First-principles data

HfZrRu₂Co₈ intermetallic [#115] by mBEEF (remark: doubtful: it includes the strain energy of another functional's geometry) => E_mix (ref. ZrRuCo₄ and HfRuCo₄, both F4̄3m) 0.119 meV atom⁻¹